Calculated properties

We ran ωB97M-V//ωB97X-D3(BJ) on the dissociative attachment process e + RuBr$_{2}$(CO)$_{3}$ → Br + RuBr(CO)$_{3}$⁻ in the gas phase (remark: not checked against measurements) and found that its thermochemical threshold at 0 K is -0.27 eV.
When the gas-phase dipolar dissociation e⁻ + Fe(CO)$_{4}$(OH$_{2}$) → Fe(CO)$_{4}$⁻ + H$_{2}$O⁺ + e⁻ is calculated with ωB97M-V//ωB97X-D3(BJ) (remark: not checked against measurements; the double hybrid and the other functionals disagree), the thermochemical threshold at 0 K is 10.89 eV.
We ran r2SCAN on PBEsol geometries on randomly placed Al atoms on Ir sites in Ir (space group Fm-3m) (5.8 per 100 lattice sites) and found that its approximate Ir share of the projected DOS at the Fermi level is 100 % and its approximate Al share of the projected DOS at the Fermi level is 0.0 %.
When the reaction [AsO(OH)$_{3}$](aq) ⇌ [AsO$_{2}$(OH)$_{2}$]⁻(aq) + H⁺(aq) is calculated with r2SCAN-D4/SMD//B3LYP-D4 with no outer waters and a literature proton hydration energy (remark: the same calculation in ωB97M-V/SMD missed its lab check; the method's mean absolute error on like measurements is 4.0 log units), the ionisation constant pKa at 25 °C is 4.3.
When Sc$_{Hf}$ in m-HfO$_{2}$ (charge 0, spin 1/2, about C1 symmetry, nucleus: O with 2 Hf at 2.02 to 2.10 Å and 1 Sc at 2.05 Å, 2.76 Å from the atom with the most spin) is calculated with r2SCAN on HSE06 geometries (remark: a lower, rearranged state exists), the eQV_zz/h at the ¹⁷O nucleus is 0.90 MHz and the integrated spin magnetization in the atom's Voronoi volume is 0.053 electrons.
We ran DFT-r2SCAN on interstitial C in β-Ga2O3 (space group C2/m) (net spin 0 μB at charge +2 and 1 μB at charge +1) (remark: one charge is never the lowest (negative U); such values missed their lab check) and found that its reorganisation energy λ for q = +2, starting at the q = +1 equilibrium geometry is 1.41 eV, its Huang–Rhys S of the final charge state +2 after a vertical transition at the geometry of charge state +1 is 32, its energy of the effective phonon mode at charge +2, 1D configuration coordinate for the +2/+1 transition is 40 meV and its energy of the effective phonon mode at charge +1, 1D configuration coordinate for the +2/+1 transition is 40 meV.
When S$_{Si}$ in FeSi-type RuSi is calculated with DD-RSH-CAM, the shortest S–Ru separation, defect charge +2 is 2.29 Å, the S dopant offset from the lattice site at q = +2 is 0.09 Å, the shortest S–Ru separation, defect charge +1 is 2.28 Å and the S dopant offset from the lattice site at q = +1 is 0.10 Å.
When interstitial H in amorphous In-Ga-Zn oxide (In:Ga:Zn = 4:1:1) (charge -1, with H bonded to Zn at 1.77 Å, In at 1.81 Å, and 2.45 Å from the nearest O) is calculated with DFT-r2SCAN (remark: a learned potential made the glass; this method's wavenumbers just missed their lab check), the highest H vibrational frequency in the harmonic approximation is 1767 cm⁻¹ and the Bader charge of H is -0.46 e.
When N interstitial at the 1/2⟨111⟩ edge dislocation in cubic Fe (space group Im$\bar{3}$m, #229) (Burgers vector 1/2⟨111⟩, line along ⟨112⟩, glide plane (110), one defect per 7.0 Å of line) is calculated with RPBE, the shortest interatomic distance to N in the bulk crystal is 1.76 Å and the q_Löwdin(N), bulk is -0.87 e.
We ran r2SCAN ΔSCF on r2SCAN+rVV10 geometries on a surface Mo atom (bonded to 10 Mo, and to N and Ta of the adsorbate; 0.2 Å above the adsorbate-free surface's top heavy atom) beside reacted Ta(NMe2)5 (split into C8H24N4Ta (on Mo) and C2H6N (on Mo)) on pristine Mo(110) (coverage 0.89 per nm²) (remark: its lab check passed, but had no case like this; other products may be lower) and found that its Mo 3d5/2 XPS peak position on a Fermi-referenced binding-energy scale calibrated with one measured line is 227.86 eV, its Mo 3d5/2 binding energy shift relative to the substrate peak is -0.03 eV, its ΔBE_initial(Mo 3d5/2) vs. substrate peak is 0.07 eV and its final-state contribution to the Mo 3d5/2 core-level shift relative to the substrate peak is -0.10 eV.
When substitutional S on the Al sublattice at the Σ7 (321)/[$\bar{1}$11] STGB in CsCl-type NiAl (substituting for Al 0.6 Å from the boundary plane, one solute atom per 0.92 nm²) is calculated with DFT-r2SCAN (remark: not checked against measurements), the segregation energy relative to a substitutional site in bulk NiAl (negative = favorable segregation) is -1.24 eV.
When an H atom (neighbours In at 1.82 Å (which has 5 O), In at 1.91 Å (6 O); nearest O at 2.29 and 2.37 Å) at interstitial H (charge -1; as H on metal; nearest metals In at 1.8 Å, In at 1.9 Å, Ga at 2.8 Å, Ga at 3.0 Å and Ga at 3.7 Å) in a-InGaO (In:Ga = 3:1) is calculated with DFT-r2SCAN (remark: such values missed their lab check, which had only other elements; a learned potential made the glass; usually not the lowest form at this charge), the ²H quadrupolar coupling constant (C_Q) is 0.058 MHz and the asymmetry parameter η of the electric field gradient tensor is 0.38.
When Y$_{Sn}$ in rutile O$_{2}$Sn (space group P4$_{2}$/mnm, #136) (charge -1, no free-carrier scattering, 1e20 defects/cm³) is calculated with HSE06 (partly with r2SCAN force constants) + T-matrix and Boltzmann transport (remark: the same calculation in r2SCAN missed its lab check on dopants that give free carriers), the average defect scattering rate of 1.5 THz phonons from mass contrast alone is 0.051 ns⁻¹, the average defect scattering rate of 2 THz phonons from mass contrast alone is 0.18 ns⁻¹, the average defect scattering rate of 3 THz phonons from mass contrast alone is 1.4 ns⁻¹, the average defect scattering rate of 4 THz phonons from mass contrast alone is 8.8 ns⁻¹, the average defect scattering rate of 6 THz phonons from mass contrast alone is 13 ns⁻¹ and the average defect scattering rate of 8 THz phonons from mass contrast alone is 7.6 ns⁻¹.
We ran ωB97X-D3(BJ) on gaseous Si(OH)4⁺ (doublet, cation of: tetrahydroxysilane) and found that its shortest Si–O bond length (central atom to ligand) is 1.580 Å, its maximum centre-to-ligand Si–O distance is 1.685 Å, its smallest oxygen–silicon–oxygen angle is 82 ° and its largest angle subtended at Si by two O atoms is 124 °.
We ran PBE0-D3(BJ)//ωB97X-D3(BJ) on gaseous MoCl4I⁺ (singlet, cation of: tetrachloroiodomolybdenum) (remark: a ground state's spin is unsure) and found that its singlet–triplet splitting ΔE$_{ST}$ (triplet minus singlet, no ZPE) is 0.24 eV.
We ran DFT-PBEsol on diffusion of the Al interstitial or interstitialcy along the Σ5 (001) twist grain boundary in diamond-cubic Si (charge +1) (remark: not checked against measurements; no finite-size charge correction; not relaxed in its magnetic state) and found that its excess migration barrier over bulk for the easiest direction is 0.13 eV.